First-principles data

1. Pr5Sn3 in P6_3/mcm, (0001) slab: DFT-r2SCAN surface energy 0.83 J/m2
2. Li3RhAl4 in I4/mmm, (112) slab: DFT-r2SCAN surface energy 1.14 J/m2
3. B8O in Cm, (11-1) surface: DFT-r2SCAN (remark: may be polar) surface energy 2.70 J/m2
4. CaCoSi2 in Cmcm, (100) slab, no spin: DFT-r2SCAN surface energy 1.32 J/m2
5. Zn4BeS5 in I-4m2, (118) slab: DFT-r2SCAN surface energy 0.70 J/m2
6. BaSnS2 in P2_1/c, (110) slab: DFT-r2SCAN surface energy 0.33 J/m2
7. Ag3BiTe3 in R-3, (2-1-13) surface: DFT-r2SCAN surface energy 0.21 J/m2
8. Cs3OBr in P6_3/mmc, (11-20) slab: r2SCAN+rVV10 surface energy 0.21 J/m2
9. C12N2Br2F8 in P2_1/c, (100) slab: r2SCAN+D4 surface energy 0.09 J/m2
10. sarcopside-type Ni3(PO4)2, (101) slab: r2SCAN+U surface energy 0.78 J/m2
11. MgCd2ZnTe4 in I-4, (102) slab: r2SCAN+rVV10 surface energy 0.41 J/m2
12. skutterudite NiAs3, (301) slab, no spin: DFT-r2SCAN surface energy 0.76 J/m2
13. Ca2Al3Si in R-3m, (02-21) slab: DFT-r2SCAN surface energy 0.96 J/m2
14. LaPd2Ga2 in P4/nmm, (112) slab: DFT-r2SCAN surface energy 1.08 J/m2
15. PbZnF6 in R-3, (01-15) surface: DFT-r2SCAN surface energy 0.51 J/m2
16. CuPt-ordered GaAlAs2 in R3m, (10-11) slab: DFT-r2SCAN (remark: may be polar) surface energy 1.00 J/m2
17. Th3Bi2N2 in I4/mmm, (107) slab: DFT-r2SCAN surface energy 0.83 J/m2
18. Ta2SbO6F in Imma, (010) slab: DFT-r2SCAN (remark: perhaps lowered by a distortion) surface energy 0.42 J/m2
19. TlSeS in C2, (110) slab: r2SCAN+rVV10 (remark: may be polar) surface energy 0.28 J/m2
20. TcRu in P-6m2, (10-10) slab: DFT-r2SCAN surface energy 2.96 J/m2
21. LaTe3 in Cmcm, (010) slab: r2SCAN+rVV10 surface energy 0.18 J/m2
22. MoZnAl2 in I-4m2, (112) slab: DFT-r2SCAN surface energy 1.94 J/m2
23. La2Mn3IrSi4 in P-4m2, (104) slab: DFT-r2SCAN surface energy 1.35 J/m2
24. In3CrF6 in R-3, (11-20) surface: r2SCAN+U (remark: perhaps lowered by a distortion) surface energy 0.18 J/m2
25. Fe5AlSi4 in P2_12_12_1, (013) slab: DFT-r2SCAN surface energy 2.07 J/m2
26. SrGeTeO6 in P312, (10-11) slab: DFT-r2SCAN (remark: may be polar) surface energy 1.04 J/m2
27. Ba2CaSbO5F in I4mm, (110) slab: DFT-r2SCAN surface energy 1.20 J/m2
28. Ca2BiMnO6 in Cmc2_1, (010) slab: DFT-r2SCAN surface energy 0.57 J/m2
29. ZrNbP in Pnma, (210) slab: DFT-r2SCAN surface energy 2.00 J/m2
30. Al2SiTe in I-42d, (100) slab: DFT-r2SCAN surface energy 0.80 J/m2
31. Mn2Al3Si2 in Cm, (10-2) slab: DFT-r2SCAN surface energy 1.47 J/m2
32. Nb3B2 in P4/mbm, (201) slab: DFT-r2SCAN surface energy 2.95 J/m2